crystal, space group, theory, net magnetization [μ_B/atom]
Au2Na2Sn, #166, r2SCAN meta-GGA, 0.00
CrF6Mg, #148, r²SCAN+U, 0.25
BaCaF8, #10, r²SCAN+rVV10, 0.00
As4Sn3Sr, #166, r²SCAN+rVV10, 0.00
Ca(SCN)2 (calcium thiocyanate), #12, r2SCAN meta-GGA, 0.00
LiZnVO4, Pc, r2SCAN meta-GGA, 0.00
rhombohedral cesium trichlorogermanate, -, HSE06 hybrid DFT, 0.00
Mg2TaN3, Imm2, r2SCAN meta-GGA, 0.00